Compound, Case, Theory, Result
gaseous OsI2⁺, "sextet, cation of: osmium diiodide", ωB97X-D3(BJ), central atom–ligand distance d(Os–I) 2.476 Å; I–Os–I interatomic angle 139 degrees
gaseous OsI⁻, "quintet, anion of: osmium monoiodide", ωB97X-D3(BJ), distance between Os and I 2.665 Å
gaseous OsI, name: osmium monoiodide, ωB97X-D3(BJ), distance between Os and I 2.481 Å
gaseous OsI4⁻, "quartet, anion of: osmium tetraiodide", ωB97X-D3(BJ), central atom–ligand distance d(Os–I) 2.595 Å; minimum I-Os-I angle 91 degrees; ∠(I–Os–I)_max 164 degrees